Computed values

| crystal | symmetry | case | theory | remark | vacuum work function [eV] |
|---|---|---|---|---|---|
| trigonal Cr2SbTe6 | P-31m | (11-20)-oriented surface, 7.0 Å thick layer | DFT (r2SCAN) | not the ground state; doubtful | 5.32 |